{"compound": "Ag segregated at the Σ5 (310)[001] symmetric tilt grain boundary in fcc Rh", "system": "substitutional at a Rh site 2.9 Å from the GB plane, one solute per 0.91 nm²", "method": "r2SCAN", "remark": "this method missed its lab check", "solute segregation energy, referenced to a substitutional site in bulk Rh (negative values favour segregation) [eV]": -0.12}